DFT results

When Sc6Se2S3 in C2/m is calculated with DFT (PBEsol), the elastic Debye temperature θD is 402.4 K. We ran DFT (PBEsol) on BaSr3S4 in P4/mmm and found that its elastic Debye temperature θD is 308.3 K. We ran HSE06 hybrid DFT on PbCd3Se2S2 in Cm and found that its elastic Debye temperature θD is 148.7 K. When SrPtSbAs in Amm2 is calculated with PET-OMat-S (machine-learned potential), the elastic Debye temperature θD is 188.0 K.